First-principles data

HSE06 predicts that Ir on Si's site in α-quartz SiO2 (space group P3221) (charge +2, spin 1/2, about C2 symmetry, nucleus: Ir with 4 O at 1.77 to 1.80 Å, part of the defect and with the most spin) (remark: transition-metal guests' couplings missed their lab check; the orbital term is left out, and may be large; the isotropic part lacks core polarization; in a test radical the isotropic part was over 25% off the all-electron value) has an axial ¹⁹³Ir hyperfine coupling b (A∥ = a + 2b) of -16.2 MHz.
r2SCAN+rVV10 with HSE06 band edges gives a tungsten dopant on a cadmium site (WCd) in wurtzite CdSe (space group P6_3mc) (under the most favourable growth conditions for the dopant, Δμ_W = 0 eV and Δμ_Cd = -0.53 eV relative to the elemental phases) (remark: an unsure finite-size correction; not checked against measurements) a defect formation energy at the valence band maximum (q = +4) of 1.19 eV and a defect formation energy at the valence band maximum (q = +3) of 0.95 eV.
scalar-relativistic r2SCAN gives an isolated neutral F–Br atom pair (unrestricted formalism, lowest electronic state obtained) (remark: spin-contaminated, so the true ground state's may differ) a Nα − Nβ at R = 0.45 Å of 0.00.
PBE0-D3(BJ) predicts that the gas-phase reaction Zn(NHtBu)2 → Zn(NHtBu) + NHtBu has an interatomic distance from zinc to the nitrogen atom of the leaving ligand in the reactant of 1.796 Å, a cumulative Wiberg-Mayer bond order of the leaving ligand to the remaining fragment of 0.56, a k_rel (relaxed force constant) of the bond undergoing dissociation of 326 N/m, a net Bader charge on the leaving group in the reactant of -0.53 e and a vertical bond dissociation energy, electronic energy only of 336 kJ/mol.
r²SCAN gives H interstitial near the amorphous HfO2/amorphous In2O3 interface (0.5 Å deep in the amorphous HfO2 measured from interface #2, number of bonds: 1 to O for charge +1 e, 2 to In for charge -1 e) (remark: one site in one model; shallow levels aren't counted; its depth differs with its charge) a stable defect charge from VBM to CBM of amorphous In2O3 of 1 e.
LAK on r2SCAN geometries gives R3m InGaZnO4 with 2.78% of the O atoms replaced by Se (1.4×10²¹ cm⁻³) (crystal with Ga and Zn in separate layers, periodic array of neutral dopants, site beside 1 Ga and 3 Zn, at the undoped r2SCAN lattice, site symmetry m, no spin-orbit coupling) (remark: not checked against measurements; another form is close in energy, and other methods may prefer it; the valence band edge is ill-defined) a computed average in-gap impurity band energy relative to the VBM of 0.27 eV, a computed lowest energy of the dopant-induced band in the gap, referenced to the top of the valence band of 0.04 eV, a computed E_max(in-gap impurity band) − Ev of 0.49 eV, an occupied fraction of the impurity-derived gap states of 100 %, a Se character of the in-gap impurity band of 31 % and a degree of localisation of the in-gap impurity band on the atoms neighbouring Se of 18 %.
LC-ωPBE-D3(BJ)/SMD//B3LYP-D4 predicts that the aqueous cleavage of the Si-C bond of Si(CH2SiH3)2(OH)-CH2SiH3 (a cluster model of SiC or SiCO) by OH⁻ (3 further explicit waters, etchant at 1 mol/L, associative path) (remark: this method missed its lab check) has an activation free energy at 25 °C (largest rise from the reactants or any earlier minimum) of 134.2 kJ/mol and a common logarithm of the transition-state theory (TST) rate per bond per second in 1 molar etchant at 25 °C of -10.7.
PBE0-D3(BJ)//ωB97X-D3(BJ) gives the gas-phase dissociative electron attachment e⁻ + ZrEtCl2 → ZrEtCl⁻ + Cl (remark: not checked against measurements) a thermochemical threshold Eth(0 K) of 4.63 eV.
PBE0-D3(BJ)//ωB97X-D3(BJ) predicts that the gas-phase dissociation GeMe3(OAc) → GeMe2(OAc) + CH3 (remark: not checked against measurements) has a bond cleavage energy at 0 K of 3.39 eV.
r²SCAN gives an O atom (bonded to 3 In and 1 Zn; 2.90 Å from the defect) at an O vacancy holding one H (charge +1; as H on metal; the missing O was bonded to 3 In and 1 Ga; nearest metals Ga at 1.7 Å, In at 2.3 Å, In at 2.6 Å, In at 2.7 Å and In at 3.3 Å) in amorphous In-Ga-Zn oxide (In:Ga:Zn = 3:1:1) (remark: not checked against measurements; a learned potential made the glass; without the cell's charged background, about 0.2 eV higher per unit of positive charge; with the core hole its sign may differ) a ΔEB(O 1s, initial state) with respect to the pristine-film O average of 0.11 eV and an O 1s BE shift (initial state only, same atom, defective minus pristine) of 0.10 eV.
harmonic transition-state theory on rev-vdW-DF2 predicts that the reaction Ru(EtCp)(dmpd)* → Ru(cyclo[C(CHCH3)CHCHCHCH])(dmpd)* + H* on Ru(10-11) (dmpd: 2,4-dimethylpentadienyl) (remark: this method missed its lab check on barriers; close to its periodic image, so may depend on the cell's size) has a common logarithm of the rate constant of the back reaction in s⁻¹ per site, at 300 °C and unit coverages of -16.7.
rev-vdW-DF2 predicts that RuCp2 adsorbed on bare Mo(110) (coverage 0.89 per nm², intact) (remark: partly dissociated, with a bond stretched by over 18%) has a shortest adsorbate–surface Ru–Mo distance of 2.44 Å.
rev-vdW-DF2//r2SCAN+rVV10 predicts that the reaction Hf(NMe2)4 → Hf(NMe2)3* + NMe2* (dissociative adsorption) on bare TiN(100) (1.16 nm² cell) (remark: not checked against measurements; its electronic state is in doubt) has a ΔE_ads before reaction (negative if bound) of -2.52 eV, a reaction energy ΔE, separated reactants → product of -2.03 eV and a reaction energy for the lowest-energy site found, from separated reactants to product of -2.09 eV.
r2SCAN-D4//ωB97X-D3(BJ) predicts that gaseous Se(NEtMe)(OH) (name: (ethylmethylamido)(hydroxo)selenium) (remark: not checked against measurements) has a vertical ionisation energy (VIE) of 8.27 eV, an adiabatic electron affinity (AEA) of 0.50 eV and a vertical detachment energy of the anion of 1.87 eV.
HISS predicts that an antimony dopant on a gallium site (SbGa) in Ga1 In1 O4 Zn1 (space group P2/m) (ordered cation arrangement, net magnetization 1 μB (q = +1), 0 μB (q = 0)) (remark: one charge is never the lowest (negative U); such values missed their lab check) has an E_abs for electron photoemission to the conduction band from q = 0 (vertical) of 2.44 eV and a vertical optical emission energy, defect to valence band, charge 0 before capture of 1.60 eV.
r²SCAN predicts that an O atom (bonded to 3 In and 1 Zn; 3.46 Å from the defect) at interstitial H (charge -1; as H on metal; nearest metals Ga at 1.8 Å, In at 1.8 Å, Zn at 2.9 Å, In at 3.0 Å and In at 3.3 Å) in amorphous In-Ga-Zn-O (In:Ga:Zn = 3:1:2) (remark: not checked against measurements; a learned potential made the glass; usually not the lowest form at this charge; without the cell's charged background, about 0.2 eV higher per unit of positive charge; with the core hole its sign may differ) has a ΔEB(O 1s, initial state) with respect to the pristine-film O average of -0.11 eV and an O 1s BE shift (initial state only, same atom, defective minus pristine) of -0.03 eV.